Computed values

CrCaBaF7 in No. 13, (010) facet, terminated by a half-occupied layer of F, with 2 F beneath, from the bulk band edges
functional: hybrid DFT (HSE06)
ionization potential: 8.59 eV

Ca2SbF in Cmce, (110) surface, ending in F over Ca
functional: r2SCAN+rVV10
outer atoms move out from slab middle (F): -0.20 Å

NiSc7Br12 in R-3, (31-42) surface, ending in Sc over NiSc5Br12, from the bulk band edges
functional: hybrid DFT (HSE06)
ionization potential: 4.02 eV

Cu2CdSnSe2S2 in Fmm2, S vacancy, in the growth that favours it most
functional: r2SCAN with HSE06 band edges
remark: further charges may be stable
formation energy with Fermi level in mid gap: 1.10 eV